a-SiO2 (4.1 OH/nm²), N atom (in C7H11NZr; bonded to 2 C and Zr; accepting an H bond from O) of the adsorbed product of the step O-H* + O-Zr(C5H5)(NMe2)2* → (O)2Zr(C5H5)(NMe2)* + HNMe2 (earlier: ZrCp(NMe2)3 binds at O-H and loses NMe2 as HNMe2), adsorption density 0.69 nm⁻²; r²SCAN ΔSCF on r²SCAN+rVV10 geometries (remark: not checked against measurements; one small patch, and a learned potential made the glass; the surface is metastable, as it has a lower form; the product may have lower forms); N 1s core-level shift (CLS) vs. gas-phase CpZr(NMe2)3 N bonded to 2 C and Zr, mean of 3 alike atoms: 1.05 eV; initial-state part of the N 1s shift (relative to N bonded to 2 C and Zr in gaseous ZrCp(NMe2)3, a mean over 3 such atoms): 1.54 eV; final-state (screening) part of the N 1s shift (relative to N bonded to 2 C and Zr in gaseous ZrCp(NMe2)3, a mean over 3 such atoms): -0.49 eV